DFT results

Within r2SCAN+rVV10, the reaction SiH3(nBu) → SiH2(nBu)* + H* (SiH3(nBu) = butylsilane) on a-Al2O3 slab with 7.2 surface OH per nm² (1.11 nm² surface unit cell) (remark: one patch of a glass that a learned potential made; the slab has a lower form) is found to have a d_TS(Si–O) of the bond formed in the reaction of 1.75 Å, a d_TS(H–Al) of the bond formed in the reaction of 1.61 Å, a Si–H separation at the saddle point for the bond that breaks of 2.11 Å and a TS imaginary frequency (lower bound) of 56 1/cm.
The etch step (*O)2SiF2 + MeOH(g) → (*O)SiF2(OCH3) + *OH (MeOH breaking the Si-O back bond) on hydroxylated α-quartz SiO2(0001) (9.7 geminal silanols/nm²) (1.44 nm² supercell) was studied in r2SCAN+rVV10, where its Si-O distance at the transition state (a bond that the reaction forms) equals 1.76 Å, its O-H distance at the transition state (a bond that the reaction forms) equals 1.27 Å, its oxygen–hydrogen separation in the transition state for the bond that breaks equals 1.19 Å, its silicon–oxygen separation in the transition state for the bond that breaks equals 1.87 Å and its lower bound on the magnitude of the TS imaginary frequency equals 1093 1/cm.
Within r2SCAN+rVV10, the etch step (*Ge)(*GeH)(*Si)Si(OH) + H2O(g) → (*Ge)(*GeH)Si(OH)2 + *SiH (H2O breaking the Si-Si back bond) on Si0.5Ge0.5(100), with OH on each dimer's Si and H on its Ge, on alternate sides of the row (at the Si that starts bonded to O at 1.66, Si at 2.36, Ge at 2.40 and Ge at 2.47 Å, whose 2.36 Å bond breaks, 1.22 nm² cell) (remark: one random arrangement of the alloy) is found to have a Si-O distance at the transition state (a bond that the reaction forms) of 1.84 Å, a Si-H distance at the transition state (a bond that the reaction forms) of 2.13 Å, an oxygen–hydrogen separation in the transition state for the bond that breaks of 1.03 Å and a scissile Si–Si bond length in the transition-state geometry of 3.11 Å.
The etch step (*N)2(*NH)SiCl + H2O(g) → (*N)2(*NH)Si(OH) + HCl(g) (H2O replacing Cl) on β-Si3N4(0001) with 6.0 Cl and 6.0 NH per nm² (1.50 nm² cell) was studied in r2SCAN+rVV10, where its Si-O distance at the transition state (a bond that the reaction forms) equals 1.86 Å, its Cl-H distance at the transition state (a bond that the reaction forms) equals 2.01 Å, its oxygen–hydrogen separation in the transition state for the bond that breaks equals 0.98 Å and its silicon–chlorine separation in the transition state for the bond that breaks equals 2.57 Å.
The etch step (*Si)SiF3 + H2O(g) → *SiH + SiF3(OH)(g) (H2O breaking the last Si-Si back bond; once the site has reacted with 2 HF) on Si(111):H with one H per top Si (surface unit cell of 1.15 nm²) was studied in r2SCAN+rVV10, where its r(Si-O) at the TS, bond formed equals 1.78 Å, its r(Si-H) at the TS, bond formed equals 2.06 Å, its oxygen-hydrogen distance in the transition-state geometry, for the bond that breaks equals 1.07 Å, its Si-Si interatomic distance at the saddle point, a bond the reaction breaks equals 3.16 Å and its minimum possible magnitude of the TS imaginary frequency equals 478 1/cm.
Within r2SCAN+rVV10, the reaction O-SiH3* + H2O → O-SiH2(OH)* + H2 (co-reactant's ligand exchange; following O-H* + SiH3(NiPr2) → O-SiH3* + HNiPr2; the grafted Si is bonded to one O of the surface) on amorphous InGaZnO4 with an areal OH density of 6.9 groups/nm² (surface cell area 1.16 nm²) (remark: one patch of a glass that a learned potential made) is found to have a transition-state interatomic distance of the Si–O bond made in the reaction of 1.75 Å, a transition-state interatomic distance of the H–O bond made in the reaction of 1.07 Å, a R(H-H) in the transition-state geometry, new bond of 1.77 Å, a R(O-H) in the transition-state geometry, shorter of the two bonds broken of 0.98 Å, a R(O-H) in the transition-state geometry, longer of the two bonds broken of 1.40 Å and a transition-state interatomic distance of the Si–H bond broken in the reaction of 1.61 Å.
The reaction SiMe2(NMe2)2 → SiMe2(NMe2)* + NMe2* (SiMe2(NMe2)2 = bis(dimethylamino)dimethylsilane) on amorphous MoO3 with an OH density of 4.1 nm⁻², as a model of native Mo oxide (1.46 nm² surface unit cell) was studied in r2SCAN+rVV10 (remark: a structure isn't fully relaxed; one patch of a glass that a learned potential made), where its d_TS(Si–O) of the bond formed in the reaction equals 1.87 Å, its d_TS(N–Mo) of the bond formed in the reaction equals 2.18 Å, its Si–N separation at the saddle point for the bond that breaks equals 2.15 Å and its TS imaginary frequency (lower bound) equals 60 1/cm.
The etch step (*C)3SiH + H2O(g) → (*C)3Si(OH) + H2(g) (H2O replacing H) on H-terminated 4H-SiC(0001) (one H per surface Si atom) (0.98 nm² supercell) was studied in r2SCAN+rVV10 (remark: on the hexagonally stacked one of this polytype's two terraces), where its Si-O distance at the transition state (a bond that the reaction forms) equals 1.87 Å, its H-H distance at the transition state (a bond that the reaction forms) equals 1.18 Å, its oxygen–hydrogen separation in the transition state for the bond that breaks equals 1.09 Å, its silicon–hydrogen separation in the transition state for the bond that breaks equals 1.80 Å and its lower bound on the magnitude of the TS imaginary frequency equals 1007 1/cm.
The etch step (*Ge)SiHF2 + H2O(g) → *GeH + SiHF2(OH)(g) (H2O breaking the last Si-Ge back bond) on Ge(111), with one H on each top Ge atom (1.25 nm² cell) was studied in r2SCAN+rVV10, where its Si-O distance at the transition state (a bond that the reaction forms) equals 1.78 Å, its Ge-H distance at the transition state (a bond that the reaction forms) equals 2.20 Å, its oxygen–hydrogen separation in the transition state for the bond that breaks equals 1.02 Å and its silicon–germanium separation in the transition state for the bond that breaks equals 3.03 Å.
Within r2SCAN+rVV10, the reaction C3H9Si* + H2O → C3H10OSi + H* at a full inhibitor layer of (dimethylamino)trimethylsilane (bound by SiMe3(NMe2) + H* → SiC3H9* + C2H7N; 2.8 per nm²) on Cu2O(100) with 5.6 bridging OH per nm² (a model of copper's native oxide) (1.43 nm² cell) is found to have a d_TS(Si–O) of the bond formed in the reaction of 2.02 Å, a d_TS(H–O) of the bond formed in the reaction of 1.07 Å, an O–H separation at the saddle point for the bond that breaks of 1.41 Å, a Si–O separation at the saddle point for the bond that breaks of 1.87 Å and a TS imaginary frequency (lower bound) of 329 1/cm.
The reaction SiMe3(NMe2) → SiMe3* + NMe2* (SiMe3(NMe2) = (dimethylamino)trimethylsilane) on native oxide of tungsten, modeled as amorphous WO3 with 4.1 OH per nm² (1.46 nm² surface unit cell) was studied in r2SCAN+rVV10 (remark: one patch of a glass that a learned potential made), where its d_TS(Si–O) of the bond formed in the reaction equals 1.82 Å, its d_TS(N–W) of the bond formed in the reaction equals 2.10 Å, its Si–N separation at the saddle point for the bond that breaks equals 2.34 Å and its TS imaginary frequency (lower bound) equals 156 1/cm.
The reaction C3H9Si* + H2O → C3H10OSi + H* at a full inhibitor layer of methoxytrimethylsilane (bound by SiMe3(OMe) + H* → SiC3H9* + CH4O; 2.5 per nm²) on amorphous HfO2 with 6.7 OH per nm² (1.19 nm² cell) was studied in r2SCAN+rVV10 (remark: one patch of a glass that a learned potential made), where its d_TS(Si–O) of the bond formed in the reaction equals 2.01 Å, its d_TS(H–O) of the bond formed in the reaction equals 1.01 Å, its O–H separation at the saddle point for the bond that breaks equals 1.55 Å, its Si–O separation at the saddle point for the bond that breaks equals 1.82 Å and its TS imaginary frequency (lower bound) equals 177 1/cm.
The reaction SiMe3(NMe2) → SiMe3* + NMe2* (with further changes of bonds; SiMe3(NMe2) = (dimethylamino)trimethylsilane) on (0001)-oriented hexagonal La2O3 with a hydroxyl-terminated surface carrying 10.0 OH sites per nm² (1.20 nm² surface unit cell) was studied in r2SCAN+rVV10 (remark: the slab has a lower form; the surface has many forms, and lower ones may exist), where its d_TS(Si–O) of the bond formed in the reaction equals 1.88 Å, its d_TS(N–La) of the bond formed in the reaction equals 3.43 Å, its Si–N separation at the saddle point for the bond that breaks equals 2.00 Å and its TS imaginary frequency (lower bound) equals 48 1/cm.
The reaction Si(OH)(OtBu)3 → Si(OtBu)3* + OH* (Si(OH)(OtBu)3 = tris(tert-butoxy)(hydroxy)silane) on clean (110) surface of molybdenum (1.12 nm² surface unit cell) was studied in r2SCAN+rVV10 (remark: crowded by its periodic images), where its Si–O separation at the saddle point for the bond that breaks equals 2.45 Å and its TS imaginary frequency (lower bound) equals 83 1/cm.
Within r2SCAN+rVV10, the reaction Si(nPr)(OMe)3 → Si(nPr)(OMe)2* + OMe* (Si(nPr)(OMe)3 = trimethoxy(propyl)silane) on clean (110) surface of tungsten (1.13 nm² surface unit cell) is found to have a Si–O separation at the saddle point for the bond that breaks of 2.58 Å and a TS imaginary frequency (lower bound) of 180 1/cm.